First-principles data

SevenNet-0 (machine-learned potential) run on Ba₃Cd₄Au₄ [Immm] finished: G_VRH = 11.15 GPa, polycrystalline Young's modulus (Hill) = 30.57 GPa, maximum phonon frequency at Γ (simulation cell) = 97.93 cm⁻¹, VRH Poisson's ratio = 0.371, speed of sound (longitudinal, polycrystalline) = 2.489 km s⁻¹, polycrystalline transverse sound velocity = 1.127 km s⁻¹
r2SCAN run on MnFeCo₂Ni₄ [P4/mmm], Al_{Co} center (next to 4 Mn and 8 Ni), 1 of 8 replaced finished: density of states N(E) averaged over approximately EF ± 0.4 eV = 0.543 states/eV per atom, electron spin polarization in an energy window around EF = -45.08 %, net spin magnetic moment per cell = 49.52 μB, maximum local spin moment = 3.532 μB
HSE06 run on pinchite (Hg₅O₄Cl₂), Oᵢ⁰ center, supercell of 44 atoms finished: calculated largest eigenvalue gap in the neighborhood of the Fermi level = 1.395 eV, calculated energy gap between occupied and unoccupied states = 1.395 eV
MEAM (force field) run on MnCo3 [R-3m] finished: average volume per atom = 11.2 Å3/atom
PBEsol+DMFT run on Ba₃ZrRu₂O₉ [P6₃/mmc] finished: largest long-lived d-shell local moment in the paramagnetic state = 0.985 μB, maximum short-time (τ = 0) d-shell moment = 1.688 μB
PBEsol run on Y₂IrSi₂, (100)-oriented film, about 13 Å thick, orientation given in the ordered crystal's axes, with lutetium in place of the outermost yttrium finished: density of states N(E) averaged over approximately EF ± 0.2 eV = 0.612 states/eV per atom
r2SCAN run on YVO3 [Pnma], (100) surface, 8.4 Å film finished: net magnetic moment μ = 0.40 μ_B/atom
PBEsol run on Mg₁₄CuAl [P-6m2], V_{Mg}⁰ center (next to 2 Cu and 10 Mg), supercell of 48 atoms finished: density of states N(E) averaged over approximately EF ± 0.4 eV = 0.365 states/eV per atom
evGW0@PBEsol run on CdZn₇O₈ [Pmm2], V_{O}⁰ center (site 2 of 5), supercell of 32 atoms finished: calculated largest eigenvalue gap in the neighborhood of the Fermi level = 1.798 eV, calculated energy gap between occupied and unoccupied states = 1.798 eV
r2SCAN+D3(BJ) run on Ta₅Nb₂MoC₈ [C2/m] finished: density of states N(E) averaged over approximately EF ± 0.4 eV = 0.319 states/eV per atom
PBEsol run on Ga₇P₃As₄ [R3m] finished: formation energy from the elements = -0.35 eV atom⁻¹
r2SCAN run on Co₃Ni₃Si₄ [Pmm2], Au_{Ni} center (next to 2 Co, 3 Ni and 6 Si), 1 of 12 replaced finished: lattice parameter a = 3.801 Å, b-axis lattice constant = 4.793 Å, length of lattice vector c = 6.561 Å, average distance from the impurity site to the 11 nearest atoms = 2.621 Å, volume change per atom = 1.711 %
r2SCAN run on Ba₂LaTi₃O₉ [P2/m] finished: density of states N(E) averaged over approximately EF ± 0.4 eV = 0.232 states/eV per atom
EAM (force field) run on Ta₂MoCo₉ [P-3m1], (0001) slab, thickness t = 18.6 Å finished: surface energy σ = 2.17 J/m²
r2SCAN+rVV10 run on Co₂PdNi₆ [C2/m], Co_{Pd}⁰ center, 36-atom cell, μi = μi(pure element) (remark: doubtful: it includes the strain energy of another functional's geometry) finished: energy of formation = -0.17 eV
SevenNet-0 (machine-learned potential) run on Nb₆RhAu [Pm-3], V_{Au}⁰ center, 32-atom cell, μi = μi(pure element) finished: energy of formation = 2.81 eV